{"formula": "Rh(111) on MoN-ended MoN(11−20) (δ-MoN structure)", "xc": "r²SCAN+rVV10", "work of separation [J m-2]": 4.02, "work of adhesion W_ad (at most 2γ_metal) [J m-2]": 4.02, "wetting angle [deg]": 59.5, "equilibrium interface separation d_eq [Å]": 2.00}
{"formula": "HfO₂–AuMn interface", "xc": "DFT-r2SCAN", "remark": "a learned potential made the glass; this method failed a lab check: effective work function on HfO₂", "gate electrode EWF [eV]": 4.52}
{"formula": "P63/mmc V2GaC(0001) on P-4m2 AlInP2(100) [zincblende (110)]", "xc": "r²SCAN+rVV10 with HSE06 band edges", "remark": "this method failed a lab check: a barrier's change between two metals on one substrate", "φ_Bn [eV]": 0.731, "φ_Bp [eV]": 1.46}
{"formula": "monoclinic ScAl₃N₄ (010) [wurtzite (11-20)] covered by TaN (112̄0) [P6̄m2]", "xc": "r²SCAN+rVV10", "remark": "this method failed a lab check: work of separation", "work of separation [J m-2]": 2.58}
{"formula": "Sr₂LuBiO₆", "sg": "P2₁/c, monoclinic", "xc": "DFT-r2SCAN", "ρ [g/cm^3]": 7.50, "energy above the convex hull of competing phases [meV/atom]": -55, "cohesive energy per atom [eV/atom]": 5.40}
{"formula": "pyrochlore Gd₂Ti₂O₇ (110)/cubic GaAs (110) interface", "xc": "r²SCAN+rVV10 with HSE06 band edges", "remark": "4f levels left out", "VBO (Gd₂Ti₂O₇ relative to GaAs) [eV]": -3.26, "CBO (Gd₂Ti₂O₇ relative to GaAs) [eV]": -0.0783}
{"formula": "tetragonal Li₂CN₂ (101) covered by rhombohedral Ni₃S₂ (011̄2)", "xc": "r²SCAN+rVV10", "shortest distance across the interface [Å]": 2.01, "interface dipole [eV]": 1.82}
{"formula": "Fm-3m Al(100) on P212121 BeO2H2(001)", "xc": "r²SCAN+rVV10 with HSE06 band edges", "remark": "this method failed a lab check: a barrier's change between two metals on one substrate", "φ_Bn [eV]": 1.64, "φ_Bp [eV]": 5.96}
{"formula": "orthorhombic YF₃ (101) covered by monoclinic Zn₃Mo₂O₉ (001)", "xc": "r²SCAN+rVV10", "work of separation [J m-2]": 0.844, "shortest distance across the interface [Å]": 2.01, "interface dipole [eV]": 0.762}
{"formula": "Ge–Si₁₋ₓGeₓ (x = 0.96875) heterointerface, pseudomorphic on Si₀.₇₅Ge₀.₂₅(001)", "xc": "HSE06 + SOC", "CBO (Si₀.₀₃₁₂₅Ge₀.₉₆₈₇₅ relative to Ge) [eV]": -0.0162, "VBO (Ge relative to Si₀.₀₃₁₂₅Ge₀.₉₆₈₇₅) [eV]": 0.0361, "calculated energy gap of Ge [eV]": 0.583, "calculated energy gap of Si₀.₀₃₁₂₅Ge₀.₉₆₈₇₅ [eV]": 0.603}
{"formula": "cubic Ge (110) covered by cubic NaBr (100), fit 2", "xc": "r²SCAN+rVV10", "work of separation [J m-2]": 0.186, "shortest distance across the interface [Å]": 3.09, "interface dipole [eV]": -0.605}
{"formula": "P4/nmm AgLaOS(001) on P63/mmc LaSeF(10-10)", "xc": "r²SCAN+rVV10", "work of separation [J m-2]": 1.56, "shortest distance across the interface [Å]": 2.63, "interface dipole [eV]": 0.323}
{"formula": "P-31m Ta2N(10-10) on F-43m BeS(110)", "xc": "r²SCAN+rVV10", "shortest distance across the interface [Å]": 1.67, "interface dipole [eV]": -0.341}
{"formula": "WSe₂ monolayer on a Zn (0001) electrode", "xc": "r²SCAN+rVV10", "unrelaxed work of adhesion [J m-2]": 0.417, "interfacial separation d_int [Å]": 3.30, "WF of the contact [eV]": 4.29, "vacuum level change (sheet-covered minus bare surface) [eV]": -0.0303}
{"formula": "cubic TiN (100)/tetragonal CdZnTe₂ (112) [zincblende (110)] stack", "xc": "r²SCAN+rVV10 with HSE06 band edges", "remark": "this method failed a lab check: a barrier's change between two metals on one substrate", "φ_Bn [eV]": 0.773, "φ_Bp [eV]": 0.756}
{"formula": "orthorhombic PrScO₃ (100)/tetragonal SnO₂ (100) interface, fit 2", "xc": "r²SCAN+rVV10 with HSE06 band edges", "remark": "4f levels left out", "VBO (PrScO₃ relative to SnO₂) [eV]": 0.659, "CBO (PrScO₃ relative to SnO₂) [eV]": 3.87}